{"compound": "Mg3Ag4In", "space_group": "R-3m, No. 166", "method": "DFT (r2SCAN)", "formation energy [eV per atom]": -0.19}
{"compound": "Hf3PtN", "space_group": "Cmcm, No. 63", "method": "DFT (r2SCAN)", "formation energy [eV per atom]": -1.37}